Calculated properties

formula, symmetry, system, method, result
Y3Ru2In intermetallic, P4/mmm, -1% uniaxial strain along [100], r2SCAN, "electronic density of states near the Fermi level (within about 0.2 eV) 0.502 states/eV per atom; strain energy per atom 0.808 meV atom⁻¹; σ (uniaxial, tension positive) -1.199 GPa"
TaRh intermetallic, P4/nmm, -, SCAN+rVV10, volume 15.7 Å3/atom
AgNi3In, P-1, -, PBEsol, ΔHf 0.06 eV atom⁻¹
Na5H4F, R-3m, +1% biaxial strain in the (0001) plane, vdW-DF, harmonic mean of the directional hole effective masses 2.529 m₀; strain energy per atom 0.569 meV atom⁻¹; ⟨σ∥⟩ (tension positive) 0.626 GPa